Formula	System	Functional	Remark	Result
NH₂- and H-passivated Si(100)-2×1 (one of each per dimer, NH₂ lining one side of the row and H the other)	Cl atom (no bond to the surface; accepting 2 H bonds from N) of reacted Cl2 (split into Cl (on Si) and Cl (with no bond to the surface)), adsorbate coverage of 0.85 per nm²	r2SCAN ΔSCF on r2SCAN+rVV10 geometries	other products may be lower	Cl 2p3/2 XPS binding energy referred to the vacuum level of the surface before adsorption and calibrated to a single measured peak 200.93 eV
gaseous dichlorodioxochromium (CrO2Cl2)	Cl atom (bonded to Cr; one of 2 alike), isolated, in vacuum	PBEsol ΔSCF on r2SCAN+rVV10 geometries	-	Cl 2p3/2 core-electron binding energy (CEBE) relative to vacuum after calibration to a single measured line 206.51 eV; chemical shift ΔEb of the chlorine 2p3/2 binding energy relative to chlorine bonded to hydrogen in HCl vapour -0.88 eV
pristine ruthenium (0001) substrate	Cl atom (bonded to 3 Ru of the surface) of the adsorbed product of the step TiCl4 → TiCl3* + Cl*, adsorbate coverage of 0.99 per nm²	PBEsol ΔSCF on r2SCAN+rVV10 geometries	its lab check passed, but had no case like this; the product may have lower forms	Cl 2p3/2 core-level binding energy relative to EF (calibrated against one experimental peak) 199.04 eV
Ir(111), with a quarter layer of O in fcc hollows (2×2)	Cl atom (bonded to Zr, and to Ir of the surface; one of 2 alike) of intact adsorbed ZrCl4, coverage 0.98 per nm²	RPBE ΔSCF on r2SCAN+rVV10 geometries	its lab check passed, but had no case like this	Cl 2p3/2 core-level binding energy relative to EF (calibrated against one experimental peak) 198.29 eV
CoSi₂(111) without adsorbates, its outer trilayer consisting of one Co plane between two Si planes	Cl atom (in Cl2In; bonded to In, and to Si of the surface) of reacted InCl3 (split into Cl2In (on Co and Si) and Cl (on Co and Si)), adsorbate coverage of 0.91 per nm²	r2SCAN ΔSCF on r2SCAN+rVV10 geometries	its lab check passed, but had no case like this; other products may be lower	Cl 2p3/2 core-level binding energy relative to EF (calibrated against one experimental peak) 198.62 eV
pristine RuAl(110)	Cl atom (in Cl4W; bonded to W; one of 2 alike) of reacted WCl6 (split into Cl4W (on Al and Ru) and 2 × Cl (on Al and Ru)), adsorbate coverage of 1.00 per nm²	PBEsol ΔSCF on r2SCAN+rVV10 geometries	its lab check passed, but had no case like this; other products may be lower	Cl 2p3/2 core-level binding energy relative to EF (calibrated against one experimental peak) 198.72 eV
clean NiSi(010) slab (Miller indices referred to the Pnma cell with b shortest)	Cl atom (in Cl2Ga; bonded to Ga) of reacted GaCl3 (split into Cl2Ga (on Ni and Si) and Cl (on Si)), adsorbate coverage of 0.89 per nm²	PBEsol ΔSCF on r2SCAN+rVV10 geometries	its lab check passed, but had no case like this; the thin slab distorts; the surface is metastable, as it has a lower form; other products may be lower	Cl 2p3/2 core-level binding energy relative to EF (calibrated against one experimental peak) 197.86 eV
(0001) face of beta-Si₃N₄ bearing 6.0 NH₂ and 6.0 NH species per square nanometre	Cl atom (bonded to Sn; accepting 2 H bonds from N; one of 4 alike) of intact adsorbed SnCl4, adsorbate coverage of 0.67 per nm²	HSE06 ΔSCF on r2SCAN+rVV10 geometries	its lab check passed, but had no case like this	Cl 2p3/2 XPS binding energy referred to the vacuum level of the surface before adsorption and calibrated to a single measured peak 202.73 eV